Calculated properties

compound; symmetry; theory; result
Dy2CuS; Cmcm; r²SCAN; "density 8.22 g/cm³; energy above competing phases -8 meV/atom; states at Fermi level 0.47 per eV per atom"
MgV2Mo2S8; Imm2; r²SCAN; "density 3.92 g/cm³; energy above competing phases 118 meV/atom; cohesive energy 4.59 eV/atom"
ordered ZnSnSb0.5P1.5; C2; r²SCAN; "density 4.92 g/cm³; energy above competing phases 34 meV/atom; cohesive energy 2.97 eV/atom"
HgZrS2; P-3m1; rev-vdW-DF2; "density 5.70 g/cm³; energy above competing phases 31 meV/atom"
Ag2GaBS4; I-4; r²SCAN; "density 4.69 g/cm³; energy above competing phases 20 meV/atom; cohesive energy 3.81 eV/atom"
Lu6RhBi2; P-62m; r²SCAN; "density 11.08 g/cm³; energy above competing phases 4 meV/atom; cohesive energy 4.67 eV/atom; states at Fermi level 0.48 per eV per atom"
Mg3MoO6; R3; r²SCAN; "density 4.20 g/cm³; energy above competing phases 44 meV/atom; cohesive energy 5.42 eV/atom"
Ti6ON5; C2/m; r²SCAN; "density 5.41 g/cm³; energy above competing phases 3 meV/atom; cohesive energy 6.66 eV/atom; states at Fermi level 0.49 per eV per atom"
Ba(OH)I; Pnma; r²SCAN; "density 4.59 g/cm³; energy above competing phases -73 meV/atom; cohesive energy 4.19 eV/atom"
TbFeGe; P4/nmm; r²SCAN; "density 8.27 g/cm³; energy above competing phases 99 meV/atom; states at Fermi level 0.49 per eV per atom"
KCu4As2; R-3m; r2SCAN+rVV10; "density 6.01 g/cm³; energy above competing phases -15 meV/atom; cohesive energy 3.59 eV/atom; states at Fermi level 0.28 per eV per atom"
Ta2BC; Cmcm; r²SCAN; "density 14.09 g/cm³; energy above competing phases 45 meV/atom; states at Fermi level 0.32 per eV per atom"
PdSbAs; P213; r²SCAN; "density 8.13 g/cm³; energy above competing phases 11 meV/atom; cohesive energy 3.51 eV/atom; states at Fermi level 0.248 per eV per atom"
tin(IV) sulfate; C2/c; r2SCAN+rVV10; "density 3.49 g/cm³; energy above competing phases 94 meV/atom; cohesive energy 4.36 eV/atom"
BaInAlTe4; P4/nbm; r²SCAN; "density 4.90 g/cm³; energy above competing phases 0 meV/atom; cohesive energy 3.48 eV/atom"
Zr4TaC4; I4/m; PBEsol; "density 8.02 g/cm³; energy above competing phases 66 meV/atom; states at Fermi level 0.54 per eV per atom"
Sm2(CN2)3; R-3c; HSE06; "density 3.62 g/cm³; energy above competing phases 7 meV/atom"
BaPdSb2; Cmcm; r²SCAN; "density 7.10 g/cm³; energy above competing phases -30 meV/atom; cohesive energy 3.71 eV/atom; states at Fermi level 0.29 per eV per atom"
Ni3Be2Si; P-3m1; PBEsol; "density 6.52 g/cm³; energy above competing phases 2 meV/atom; states at Fermi level 0.48 per eV per atom"
Zr8O2N3; C2/m; r²SCAN; "density 6.92 g/cm³; energy above competing phases 49 meV/atom; cohesive energy 6.84 eV/atom; states at Fermi level 0.47 per eV per atom"
Os3Te8; R-3; r2SCAN+rVV10; "density 9.77 g/cm³; energy above competing phases 86 meV/atom; cohesive energy 4.20 eV/atom; states at Fermi level 0.51 per eV per atom"
Mg4Fe3GaO4(BO3)4; Pm; r2SCAN+U; "density 3.92 g/cm³; energy above competing phases 8 meV/atom"
Mg3PtCu2; P-3m1; r²SCAN; "density 7.15 g/cm³; energy above competing phases 61 meV/atom; cohesive energy 3.47 eV/atom; states at Fermi level 0.31 per eV per atom"
ordered Sn0.5Ge0.25Si0.25; I-42d; r²SCAN; "density 5.02 g/cm³; energy above competing phases 91 meV/atom; cohesive energy 3.68 eV/atom"